Simulation summary

Mg4YKSe4S2 (P-3m1), temperature: 300 by r2SCAN → lattice thermal conductivity in its best direction at 300 K by the Boltzmann equation in r2SCAN 10.00 W/(m K), mean lattice thermal conductivity with one isotope of each element at 300 K by the Boltzmann equation in r2SCAN 7.80 W/(m K), share of the heat-carrying phonons' scattering that is by four-phonon collisions at 300 K by the Boltzmann equation in r2SCAN 13.0 %, free path beyond which half of the heat is carried at 300 K by the Boltzmann equation in r2SCAN 31.3 nm, lattice thermal conductivity along a at 300 K by the Boltzmann equation in r2SCAN 10.00 W/(m K), lattice thermal conductivity along b at 300 K by the Boltzmann equation in r2SCAN 10.00 W/(m K)
InSbO4 (I4_1md), temperature: 300 by Boltzmann equation in PET-MAD, on a structure that the potential relaxed and DFT didn't → share of the lattice thermal conductivity that is tunnelling between modes at 300 K by the Boltzmann equation in a learned potential 2.23 %, share of the heat-carrying phonons' scattering that is by four-phonon collisions at 300 K by the Boltzmann equation in a learned potential 5.1 %, free path beyond which half of the heat is carried at 300 K by the Boltzmann equation in a learned potential 54.5 nm, lattice thermal conductivity along a at 300 K by the Boltzmann equation in a learned potential 13.93 W/(m K), lattice thermal conductivity along b at 300 K by the Boltzmann equation in a learned potential 13.93 W/(m K), lattice thermal conductivity along c at 300 K by the Boltzmann equation in a learned potential 23.02 W/(m K)
ordered Mg0.75Hg0.25Se (P-43m) by phonons at Γ and the response to a field (r²SCAN+rVV10) → static permittivity, as AMSET was given it 9.2, polar phonon's effective energy 21 meV
BaSeO3 (R3m) by r²SCAN, of the electrons alone, at long wavelengths → birefringence 0.106, refractive index 1.909
SnBaRb2Te4 (I-42m) by HSE06 → calculated least direct gap 1.77 eV, calculated band gap with spin-orbit coupling 1.56 eV
T12-Si by r2SCAN → density 2.24 g/cm³, cohesive energy 4.61 eV/atom [measured: Si (Fd-3m): cohesive energy 450 kJ/mol (enthalpy of sublimation); Si (diamond cubic, Fd-3m): density 2329 kg/m³ (298 K)]
tetragonal Fe2B (I4/mcm) by r2SCAN → formation energy -0.2 eV/atom [measured: formation enthalpy -71.2 kJ/mol (tetragonal)]
NOF3 (Cc) by r²SCAN+rVV10 → volume 12 Å³/atom
MnPtSi (F-43m) by r²SCAN, from the optical spectrum → plasma energy of the free electrons 5.83 eV
Al2Mg3Si3O12 (Ia-3d) by r2SCAN (remark: without LO-TO splitting) → highest zone-center phonon 1068 cm-1
GdB3O6 (P-6c2) by r2SCAN (remark: without LO-TO splitting) → highest zone-center phonon 1533 cm-1
calcite-type VBO3, temperature: 300, grain: 50 by r²SCAN+U (remark: without scattering by spins) → lattice thermal conductivity in its best direction at 300 K by the Boltzmann equation in r2SCAN+U 32.62 W/(m K), mean lattice thermal conductivity with one isotope of each element at 300 K by the Boltzmann equation in r2SCAN+U 32.44 W/(m K), lattice thermal conductivity along a at 300 K by the Boltzmann equation in r2SCAN+U 32.62 W/(m K), lattice thermal conductivity along b at 300 K by the Boltzmann equation in r2SCAN+U 32.62 W/(m K), lattice thermal conductivity along c at 300 K by the Boltzmann equation in r2SCAN+U 31.21 W/(m K)